Simulation summary

Crystal  Symmetry  System  Method  Remark  Result
AlCu  R3̄m  (112̄0)-oriented surface, 5.6 Å thick  PBE  -  average nearest-neighbor distance ⟨d_NN⟩ 2.499 Å; film thickness (nucleus to nucleus) 4.013 Å; minimum interatomic distance 2.468 Å
TlSe-type InTlTe₂  I4/mcm  (101)-oriented surface, 5.4 Å thick  PBEsol  doubtful: the cells may differ in a second way, such as a distortion that only some of them made, so their differences needn't come from the stated change  average nearest-neighbor distance ⟨d_NN⟩ 2.919 Å; film thickness (nucleus to nucleus) 4.139 Å; minimum interatomic distance 2.778 Å
ordered W₀.₅Mo₀.₅Te₂  Pm  ultrathin sheet, N = 2 layers  PBE+D3(BJ)  -  average nearest-neighbor distance ⟨d_NN⟩ 2.740 Å; vertical height h between the lowest and highest atoms 10.98 Å; mean interlayer distance 6.824 Å
NiAgCu₂Al₂  P4mm  (110)-oriented surface, 8.6 Å thick  PBE  -  average nearest-neighbor distance ⟨d_NN⟩ 2.522 Å; film thickness (nucleus to nucleus) 6.832 Å; minimum interatomic distance 2.417 Å
Ti₂CO  R3̄m  (112̄0)-oriented surface, 4.5 Å thick  PBEsol  -  average nearest-neighbor distance ⟨d_NN⟩ 2.071 Å; film thickness (nucleus to nucleus) 3.116 Å; minimum interatomic distance 2.029 Å
ordered Mg₀.₂₅Zn₀.₇₅O  R3m  (112̄0)-oriented surface, 6.4 Å thick  PBEsol  -  average nearest-neighbor distance ⟨d_NN⟩ 1.898 Å; film thickness (nucleus to nucleus) 4.866 Å; minimum interatomic distance 1.842 Å
NiAs-type chromium antimonide  P6₃/mmc  (112̄0)-oriented surface, 6.0 Å thick  PBE  -  average nearest-neighbor distance ⟨d_NN⟩ 2.694 Å; film thickness (nucleus to nucleus) 3.996 Å; minimum interatomic distance 2.689 Å
ordered TaAs₁.₅P₀.₅  Cm  (010)-oriented surface, 5.0 Å thick  PBEsol  -  average nearest-neighbor distance ⟨d_NN⟩ 2.493 Å; film thickness (nucleus to nucleus) 3.743 Å; minimum interatomic distance 2.287 Å
Ta₂O₅ (tantalum pentoxide)  Cmmm  (100)-oriented surface, 5.8 Å thick  PBE  -  average nearest-neighbor distance ⟨d_NN⟩ 1.925 Å; film thickness (nucleus to nucleus) 5.205 Å; minimum interatomic distance 1.893 Å
FeAlO₂Cl₂  Pmm2  ultrathin sheet, 1L  rev-vdW-DF2  not the ground state  average nearest-neighbor distance ⟨d_NN⟩ 2.052 Å; vertical height h between the lowest and highest atoms 5.165 Å; a-axis length 3.202 Å; unit-cell parameter b 3.699 Å
PaC₂ (protactinium dicarbide)  I4/mmm  (001)-oriented surface, 6.1 Å thick  r2SCAN  -  average nearest-neighbor distance ⟨d_NN⟩ 1.653 Å; film thickness (nucleus to nucleus) 4.249 Å; minimum interatomic distance 1.360 Å
rock-salt zirconium nitride  Fm3̄m  (110)-oriented surface, 8.1 Å thick  PBE  -  average nearest-neighbor distance ⟨d_NN⟩ 2.192 Å; film thickness (nucleus to nucleus) 6.313 Å; minimum interatomic distance 2.164 Å
ScCu₃  I4/mmm  (100)-oriented surface, 7.9 Å thick  PBE  -  average nearest-neighbor distance ⟨d_NN⟩ 2.627 Å; film thickness (nucleus to nucleus) 6.181 Å; minimum interatomic distance 2.598 Å
ordered Hf₀.₅Zr₀.₅Si  Pmc2₁  (010)-oriented surface, 5.2 Å thick  PBEsol  -  average nearest-neighbor distance ⟨d_NN⟩ 2.546 Å; film thickness (nucleus to nucleus) 4.189 Å; minimum interatomic distance 2.408 Å
YSc₂In₃N₆  C2/m  (100)-oriented surface, 7.0 Å thick  r2SCAN  -  average nearest-neighbor distance ⟨d_NN⟩ 2.267 Å; film thickness (nucleus to nucleus) 4.750 Å; minimum interatomic distance 2.171 Å
Mo₆C₅  C2/m  (110)-oriented surface, 8.9 Å thick  PBE  -  average nearest-neighbor distance ⟨d_NN⟩ 2.014 Å; film thickness (nucleus to nucleus) 7.475 Å; minimum interatomic distance 1.951 Å
NiCuAl₂  P4/mmm  (110)-oriented surface, 8.2 Å thick  PBEsol  -  average nearest-neighbor distance ⟨d_NN⟩ 2.463 Å; film thickness (nucleus to nucleus) 6.312 Å; minimum interatomic distance 2.384 Å
BiSbGa₂Te₆  Pm  ultrathin sheet, N = 2 layers  PBE+D3(BJ)  -  average nearest-neighbor distance ⟨d_NN⟩ 2.703 Å; vertical height h between the lowest and highest atoms 19.18 Å; mean interlayer distance 10.90 Å
Ruddlesden-Popper rubidium tetrachlorocadmate  -  (100)-oriented surface, 10.4 Å thick  PBEsol  -  average nearest-neighbor distance ⟨d_NN⟩ 2.748 Å; film thickness (nucleus to nucleus) 8.299 Å; minimum interatomic distance 2.496 Å
WMoC  P2₁/c  (001)-oriented surface, 12.2 Å thick  PBE  -  average nearest-neighbor distance ⟨d_NN⟩ 2.090 Å; film thickness (nucleus to nucleus) 10.78 Å; minimum interatomic distance 2.035 Å
YInScAlN₄  Cm  (010)-oriented surface, 7.0 Å thick  PBE  -  average nearest-neighbor distance ⟨d_NN⟩ 1.983 Å; film thickness (nucleus to nucleus) 5.589 Å; minimum interatomic distance 1.839 Å
L12 Ni₃Mn  Pm3̄m  (111)-oriented surface, 6.1 Å thick  PBEsol  -  average nearest-neighbor distance ⟨d_NN⟩ 2.452 Å; film thickness (nucleus to nucleus) 4.156 Å; minimum interatomic distance 2.447 Å
BiSeCl (bismuth selenochloride)  Pnma  (010)-oriented surface, 4.2 Å thick  PBE  -  average nearest-neighbor distance ⟨d_NN⟩ 2.595 Å; film thickness (nucleus to nucleus) 2.245 Å; minimum interatomic distance 2.566 Å
Li₄AgCuSb₂  R3m  (112̄0)-oriented surface, 4.6 Å thick  PBE  -  average nearest-neighbor distance ⟨d_NN⟩ 2.636 Å; film thickness (nucleus to nucleus) 2.995 Å; minimum interatomic distance 2.555 Å
CsCl-type LiHg  -  (110)-oriented surface, 4.6 Å thick  r2SCAN  -  average nearest-neighbor distance ⟨d_NN⟩ 2.896 Å; film thickness (nucleus to nucleus) 2.980 Å; minimum interatomic distance 2.896 Å
GeTiO4  Cmmm  (100) surface, 16.2 Å film  PBE  -  average nearest-neighbor distance ⟨d_NN⟩ 1.887 Å; film thickness (nucleus to nucleus) 15.47 Å; minimum interatomic distance 1.817 Å
ZrRuN₂  R3̄m  (112̄0)-oriented surface, 10.0 Å thick  PBE  -  average nearest-neighbor distance ⟨d_NN⟩ 2.129 Å; film thickness (nucleus to nucleus) 8.232 Å; minimum interatomic distance 2.091 Å
β-iron monoboride  -  (001)-oriented surface, 8.0 Å thick  PBE  -  average nearest-neighbor distance ⟨d_NN⟩ 1.918 Å; film thickness (nucleus to nucleus) 7.010 Å; minimum interatomic distance 1.664 Å
SnPtS₂Se₂  C2/m  ultrathin sheet, N = 2 layers  PBE+D3(BJ)  -  average nearest-neighbor distance ⟨d_NN⟩ 2.472 Å; vertical height h between the lowest and highest atoms 8.297 Å; mean interlayer distance 5.407 Å
CdSnO₃ (cadmium metastannate)  C2/m  (100)-oriented surface, 5.8 Å thick  PBE  -  average nearest-neighbor distance ⟨d_NN⟩ 2.122 Å; film thickness (nucleus to nucleus) 4.748 Å; minimum interatomic distance 2.013 Å
NbFeSb (niobium iron antimonide)  F4̄3m  (110)-oriented surface, 4.2 Å thick  r2SCAN  -  average nearest-neighbor distance ⟨d_NN⟩ 2.327 Å; film thickness (nucleus to nucleus) 2.605 Å; minimum interatomic distance 2.191 Å
rock-salt LuSe  Fm-3m  (110) surface, 11.9 Å film  PBE  -  average nearest-neighbor distance ⟨d_NN⟩ 2.771 Å; film thickness (nucleus to nucleus) 10.21 Å; minimum interatomic distance 2.716 Å